Ni2CoFe3(PO4)6 (R3) by r2SCAN+U -> avg. Bader charge (Ni) 1.47 e, avg. Bader charge (Co) 1.89 e, avg. Bader charge (Fe) 2.07 e, avg. Bader charge (P) 3.90 e, avg. Bader charge (O) -1.44 e
YNiAuSi2 (I-4m2) by r²SCAN -> average QTAIM atomic volume of Y 15.0 Å³, average QTAIM atomic volume of Ni 14.0 Å³, average QTAIM atomic volume of Au 22.1 Å³, average QTAIM atomic volume of Si 15.8 Å³
Ni4Cu3Ga2 (P-3m1) by r²SCAN -> nickel 3d occupation number per atom 8.9, mean energy of the filled nickel 3d states measured from the Fermi level -1.82 eV, copper 3d occupation number per atom 9.7, mean energy of the filled copper 3d states measured from the Fermi level -3.14 eV, gallium 4s occupation number per atom 1.3, mean energy of the filled gallium 4s states measured from the Fermi level -7.61 eV
Mg3Ag2Zn9 (Immm) by r²SCAN -> avg. Bader charge (Mg) 1.56 e, avg. Bader charge (Ag) -0.64 e, avg. Bader charge (Zn) -0.38 e
Y4CNSe2 (P2/m) by r²SCAN -> cell volume per atom 19 Å3/atom
C10H18CuN6S2 (P-1) by r2SCAN+rVV10 -> average QTAIM atomic volume of Cu 12.8 Å³, average QTAIM atomic volume of C 8.3 Å³, average QTAIM atomic volume of N 11.9 Å³, average QTAIM atomic volume of H 6.4 Å³, average QTAIM atomic volume of S 27.2 Å³
La2YAu (Imm2) by r²SCAN -> absorptive part of the interband relative permittivity at 0.5 eV 108, absorptive part of the interband relative permittivity at 0.75 eV 50, absorptive part of the interband relative permittivity at 1 eV 35, absorptive part of the interband relative permittivity at 1.25 eV 29, absorptive part of the interband relative permittivity at 1.5 eV 23, absorptive part of the interband relative permittivity at 2 eV 20
CuMnCrS4 (Imma) by r²SCAN (remark: metallic, and in good metals electrons carry most of the heat) -> ratio of bulk to shear moduli (K/G) 2.13, longitudinal wave speed cL 6.03 km s⁻¹, S-wave velocity VS 3.24 km s⁻¹, Debye sound velocity vD 3.62 km s⁻¹, ΘD 418 K, κph,min 1.1 W m-1 K-1